DFT results

## O vacancy with added S near the amorphous HfO2/amorphous InGaZn4O7 interface, 0.2 Å into the amorphous HfO2 from interface 1
HSE results
remark: one site in one model; includes a wider rearrangement of the stack; this method missed its lab check
(+4/0) charge transition level above the VBM of amorphous InGaZn4O7: 2.35 eV

## bare Rh(111), Si atom (bonded to N and 3 C) of intact adsorbed SiMe3(NMe2), coverage 1.01 per nm²
PBEsol ΔSCF on r2SCAN+rVV10 geometries results
remark: its lab check passed, but had no case like this; the hole is probably overscreened in this small cell
Si 2p3/2 binding energy (referenced to the Fermi level, calibrated to one measured line): 100.86 eV

## SiOCH, modeled as methylated amorphous SiO2 with 2.8 Si-CH3 and 1.4 OH per nm², reaction O-[C3H9Si]* + TiBr4 → O-TiBr3* + [C3H9Si]Br at a full inhibitor layer of (dimethylamino)trimethylsilane (bound by SiMe3(NMe2) + H* → SiC3H9* + C2H7N; 0.7 per nm²), 1.45 nm² cell
rev-vdW-DF2//r2SCAN+rVV10 results
remark: not checked against measurements; one patch of a glass that a learned potential made; the slab may have a lower form
ETS relative to the separated reactants: 1.47 eV
Ea from the adsorbed state: 1.93 eV
adsorbed-product state energy with respect to the isolated reactants: -0.14 eV
overall energy change of reaction from isolated reactants to isolated products: 0.04 eV

## pristine NiSi(010) in the Pnma setting with b as the smallest lattice parameter, O atom (bonded to H and C, and to Si of the surface) of intact adsorbed MeOH, coverage 0.89 per nm²
r2SCAN ΔSCF on r2SCAN+rVV10 geometries results
remark: its lab check passed, but had no case like this; the thin slab distorts; the surface is metastable, as it has a lower form
O 1s binding energy (referenced to the Fermi level, calibrated to one measured line): 534.08 eV

## a-InGaO (In:Ga = 1:1), Ga atom (bonded to 4 O; 2.87 Å from the defect) at interstitial H (charge +1; as a hydroxyl; nearest metals Ga at 2.4 Å, In at 2.6 Å, Ga at 2.9 Å, In at 3.0 Å and In at 3.2 Å)
HSE06 on r2SCAN geometries results
remark: such values missed their lab check; a learned potential made the glass
⁷¹Ga quadrupole coupling constant (C_Q): 12.3 MHz

## O vacancy near where Al2O3 meets the (0001) face of 4H-SiC, 3.1 Å into the amorphous Al2O3 from interface 2, the C face, (000-1), of 4H-SiC against Al2O3, at a site bonded to 3 Al, Fermi level at the VBM of 4H-SiC, against O2 molecules
HSE results
remark: one site in one model; a nearby site is lower; a lower state of another sort isn't counted; not checked against measurements
defect formation energy in charge state 0: 5.46 eV

## gaseous c-C4H3F5, name: 1,1,2,2,3-pentafluorocyclobutane
ωB97M-V//ωB97X-D3(BJ) results
remark: the ion is at best metastable
carbon 2p character of the attached electron's orbital in the greatly elongated anion: 58 %
fluorine 2p character of the attached electron's orbital in the greatly elongated anion: 28 %
hydrogen 1s character of the attached electron's orbital in the greatly elongated anion: 8 %
root-mean-square radius of the extra electron's orbital in the much stretched anion: 1.7 Å

## Si(100)-(2×1), with one Cl on each dimer atom, etch step (*Si)2(*SiCl)Si• + CHF3(g) → (*Si)2(*SiCl)SiF + CHF2(g) (the dangling bond taking F from CHF3), 1.18 nm² cell
r2SCAN+rVV10 results
Si-F distance at the transition state (a bond that the reaction forms): 1.92 Å
scissile F–C bond length in the transition structure: 1.70 Å
lower bound on the imaginary frequency of the transition state: 631 1/cm

## the aqueous oxidation of the Si-Si bond of Si(SiH3)2(OH)-SiH3 (a cluster model of silicon) by H2O2 with HCl, 3 further explicit waters, etchant at 1 mol/L, its parts already together, multistep oxidation
r2SCAN-D4/SMD//B3LYP-D4 results
remark: this method missed its lab check
Gibbs energy of activation at 25 °C taken as the largest increase from the reactants or any preceding minimum: 89.2 kJ/mol
log10 k (Eyring, per bond, k in s⁻¹, 25 °C, 1 M preassociated etchant): -2.8

## SiH2Cl2 + Al(CH3)3 → SiHCl2CH3 + AlH(CH3)2 ligand-exchange transition state in the gas phase, singlet path
ωB97X-D3(BJ) results
d(Si–H) of the breaking bond: 1.59 Å
Mayer bond order (MBO) of the Si–H bond being broken: 0.55
d(Al–C) of the breaking bond: 2.09 Å
Mayer bond order (MBO) of the Al–C bond being broken: 0.60
distance between the Si and C atoms of the bond being made: 2.20 Å
Si–C Mayer bond order (forming bond): 0.60

## a-InGaZnO (In:Ga:Zn = 5:1:6), In atom (with a share of the trapped electrons; neighbours O at 2.07, 2.11, 2.16 and 2.29 Å; nearest metal Zn at 2.69 Å; 2.02 Å from the defect) at an O vacancy (charge 0; the missing O was bonded to 2 In and 2 Zn; nearest metals Zn at 1.7 Å, In at 1.8 Å, In at 2.0 Å, Zn at 2.4 Å and Zn at 3.1 Å)
LAK ΔSCF on r2SCAN geometries results
remark: not checked against measurements; a learned potential made the glass
In 3d core-level binding energy shift relative to the In average in the defect-free film: 0.08 eV

## bare W(110) versus amorphous SiO2 with 4.1 OH per nm², initial uptake of HfCl4 after the inhibitor diethyl disulfide (100 Pa; a layer with a one-molecule gap in each cell wherever it stays), precursor at 10 Pa
transition-state theory on rev-vdW-DF2//r2SCAN+rVV10 (no better than guessing on published processes) results
remark: this method missed its lab check on sticking probabilities; first steps on ideal surfaces, not a film's selectivity; one patch of a glass that a learned potential made; the slab has a lower form; this approach missed its lab check on selectivity; uptake on W(110) is rough
log10 of the uptake rate ratio of W(110) to SiO2 at 150 °C: -0.6
log10 of the uptake rate ratio of W(110) to SiO2 at 250 °C: -0.9
log10 of the uptake rate ratio of W(110) to SiO2 at 350 °C: -0.9

## (Y + F)-doped rutile TiO2 (8-f.u. cell, 1 Ti replaced with Y, 1 O replaced with F), lowest arrangement found, stress-free, space group Cm, the ideal rutile cell's axes a ≤ b
r2SCAN+rVV10 results
remark: this method missed its lab check; undoped rutile TiO2 comes out much too soft
a-axis soft-mode frequency: 177 1/cm
wavenumber of the soft transverse optical phonon polarised along b: 177 1/cm
frequency of the c-polarised soft phonon: 117 1/cm
soft-mode fraction of the ionic dielectric tensor component ε_ion,aa: 0.62
Δε_soft/ε_ion along b: 0.62
ratio of the soft-mode dielectric strength to the ionic permittivity along c: 0.26

## ferroelectric Pca2_1 Hf0.5Zr0.5O2(001) film sandwiched between Mo(110) electrodes under short-circuit conditions, 8 cation planes thick, ordered alloy, bcc Mo strained to fit the film, abrupt single-domain model, polarization counted from cubic fluorite, with 1/2 F added for each outermost cation at its top interface
LDA on r2SCAN+rVV10 geometries results
remark: not checked against measurements; such voltages were far off in lab checks, mostly with the wrong sign
built-in voltage Vbi (top minus bottom electron barrier, D = 0): -0.01 V

## magnesia (MgO), Ni interstitial, in the growth that favours it most, with chemical potentials relative to the elements of 0 eV for Ni
r2SCAN with HSE06 band edges results
remark: a lower state may be missing; not checked against measurements
formation energy in the +2 charge state with the Fermi level at the valence band maximum: 1.98 eV
formation energy in the +1 charge state with the Fermi level at the valence band maximum: 4.04 eV
formation energy in the 0 charge state with the Fermi level at the valence band maximum: 8.08 eV
defect formation energy E^f for a mid-gap Fermi level: 7.31 eV

## MgAg2Cd [Fm-3m, no. 225]
r2SCAN + spin-orbit coupling + Boltzmann transport results
remark: the same calculation in r2SCAN missed its lab check
λ_mfp at 295 K, from ρλ/ρe-ph: 20.9 nm
current-weighted electron mean free path at 295 K: 21.9 nm

## C_i in the asymmetric Σ23 (40.5°) (5 -14 3)/(-5 -13 6) GB, bcc Mo, site ranked 1 of 82 from the most stable by a learned potential, 0.66 solute atoms per nm²
PBEsol + Landauer transport results
remark: the same calculation in r2SCAN missed its lab check on pure metals' clean boundaries
segregation-induced change in GB specific resistance: 0.019 fΩ m²
areal resistance: 0.910 fΩ m²
mean electron reflectivity seen from the (5 -14 3) grain: 53.6 %
mean electron reflectivity seen from the (-5 -13 6) grain: 53.1 %
Landauer conductance per unit cross-sectional area: 0.5861 ×10¹⁵ S/m²

## Cu atom inserted into amorphous In2O3, charge +1, Fermi level at mid-gap, mean over cells' lowest sites
r²SCAN results
remark: not checked against measurements; a learned potential made the glass; charge or spin leaves the guest in some cells
dissolution energy relative to bulk Cu: -0.83 eV
solution energy referenced to the isolated Cu atom: -4.73 eV

## a-La2Si2O7, reaction Si-O + H2O → Si-OH + H-O of one molecule with one Si-O bond, at one 1.62 Å bond picked for a low product, with the attacked Si bonded to 4 O, and the leaving O to 1 Si and 2 La at angles of 100° and 145° to the bond
transition-state theory on r2SCAN+rVV10 results
remark: not checked against measurements; a learned potential made the glass; other bonds change too; may be several orders of magnitude too high; the search is unsure in glasses with a metal; a higher saddle may lie on the way; no tunnelling or back reaction
log₁₀ k_eff (effective rate per bond in s⁻¹, equilibrium with 1 bar gas, 25 °C): -7.4

## the fourth transition state in the aqueous cleavage of the Si-O bond of SiF3-OPO(OH)2 (a cluster model of phosphosilicate glass) by HF2⁻, 3 further explicit waters, etchant at 1 mol/L, associative path; at this point: Si-O breaks and H transfer
B3LYP-D4/C-PCM results
length of the Si–O bond to the leaving group: 1.711 Å
absolute value of the imaginary frequency: 91 1/cm

## the aqueous cleavage of the Si-N bond of Si(NH2)(OH)2-NHSiH3 (a cluster model of silicon nitride) by water, 3 further explicit waters, in pure water, associative path
DLPNO-CCSD(T)/CBS//B3LYP-D4 plus ωB97M-V/SMD solvation results
remark: this method missed its lab check; ωB97M-V's Si-N barriers are far below those from measured etch rates
Gibbs energy of activation at 25 °C taken as the largest increase from the reactants or any preceding minimum: 62.2 kJ/mol
common logarithm of the transition-state theory (TST) rate per bond per second in pure water at 25 °C: 1.9

## pair of neutral As and Sb atoms in vacuum, lowest electronic state found, positive if the Sb end is positive
scalar-relativistic r2SCAN results
dipole moment at a separation of 0.3 Å: -1.13 D
dipole moment at a separation of 0.35 Å: -2.03 D
dipole moment at a separation of 0.4 Å: -0.85 D
dipole moment at a separation of 0.45 Å: -1.03 D
dipole moment at a separation of 0.5 Å: -3.11 D
dipole moment at a separation of 0.6 Å: -1.71 D

## adlayer of NbCp on Si-terminated NbSi2(10-12), 2.05 nm² cell
r2SCAN+rVV10//rev-vdW-DF2 results
remark: not checked against measurements
average formation energy per adsorbate with respect to solid Nb, CH4 gas and H2 gas, 0.5 adsorbates/nm²: 3.70 eV
average formation energy per adsorbate with respect to solid Nb, CH4 gas and H2 gas, 1.0 adsorbates/nm²: 3.69 eV
average formation energy per adsorbate with respect to solid Nb, CH4 gas and H2 gas, 1.5 adsorbates/nm²: 3.84 eV
average formation energy per adsorbate with respect to solid Nb, CH4 gas and H2 gas, 3.9 adsorbates/nm²: 4.64 eV

## an isolated pair of neutral Be and Sn atoms, lowest electronic state found, classical scattering by the repulsive part of the potential, by centre-of-mass energy
scalar-relativistic PBE0 results
remark: not checked against measurements
momentum transfer cross-section σmt at a collision energy of 100 eV: 2.49 Å²
momentum transfer cross-section σmt at a collision energy of 300 eV: 1.35 Å²
momentum transfer cross-section σmt at a collision energy of 1000 eV: 0.591 Å²
momentum transfer cross-section σmt at a collision energy of 3000 eV: 0.244 Å²

## gas-phase reaction Mo(OEt)5 → Mo(OEt)4 + OEt
PBE0-D3(BJ) results
remark: not checked against measurements
BDE at 298 K: 288.1 kJ/mol
entropy of reaction at 298 K and 1 bar: 212 J/(mol K)

## wurtzite GaN [P63mc], vacancy of N next to interstitial H, charge +1, spin 1/2, about Cs symmetry, nucleus: N with 4 Ga at 1.92 to 1.95 Å, 1.92 Å from the atom with the most spin, mean of 4 alike
HSE results
remark: this charge is never the stable one
¹⁴N isotropic hyperfine coupling constant: 19.4 MHz
¹⁴N anisotropic hyperfine constant b (A∥ = a + 2b): 2.64 MHz
¹⁴N nuclear quadrupole coupling constant: 0.33 MHz
EFG asymmetry parameter η: 0.73
atomic spin population (Voronoi partitioning): 0.056 electrons
spin-up minus spin-down s occupation in the atom's PAW sphere: 0.007 electrons

## a-InGaZnO (In:Ga:Zn = 5:1:3), O atom (bonded to 2 In and 1 Zn; 2.60 Å from the defect) at an O vacancy (charge +2; the missing O was bonded to 4 In; nearest metals In at 2.2 Å, In at 2.4 Å, In at 2.4 Å, In at 2.4 Å and Zn at 3.6 Å)
LAK on r2SCAN geometries results
remark: such values missed their lab check; a learned potential made the glass
¹⁷O C_Q: 4.70 MHz

## titanium-doped HfO2 in the polar Pca2_1 phase, Ti on 6.25% of cation sites, (111) film at +3% biaxial strain, one quasi-random Hf30Ti2O64 cell
r2SCAN+rVV10 results
mean Born charge of titanium: 5.25 e
mean Born charge of hafnium: 5.23 e
mean Born charge of oxygen: -2.62 e

## the aqueous cleavage of the Si-N bond of Si(NH2)2F-NHSiH3 (a cluster model of silicon nitride) by NH2OH (by its O), 3 further explicit waters, etchant at 1 mol/L, associative path
ωB97M-V/SMD//B3LYP-D4 results
remark: this method missed its lab check
product-complex free energy at 25 °C, referenced to the free reactants: -27.2 kJ/mol

## Al(CH3)Br adsorbed on the Al/Sc termination of Al3Sc(111)
rev-vdW-DF2 results
remark: this method missed its lab check
reaction energy to form it from solid aluminum and gaseous HBr, CH4 and H2: -1.75 eV

## dissociative electron ionisation of an isolated Ti(CF3)Cl3 molecule into TiCl3⁺, neutral CF3 and 2 outgoing electrons
r2SCAN-D4//ωB97X-D3(BJ) results
remark: not checked against measurements
reaction threshold energy from thermochemistry at 0 K: 10.78 eV

## beta-Ga2O3 [C2/m], interstitial H next to interstitial O, charge -1, atom: O with 1 H at 0.99 Å, 3 Ga at 1.90 to 2.14 Å and 4 O at 2.29 to 2.39 Å, part of the defect
r2SCAN ΔSCF results
remark: such values missed their lab check
O 1s core-level binding energy shift relative to the average over O sites in the perfect crystal: -0.85 eV
initial-state O 1s binding-energy shift with respect to the O site average in the pristine crystal: -1.42 eV
final-state relaxation contribution to the O 1s BE shift from the perfect-lattice O site average: 0.57 eV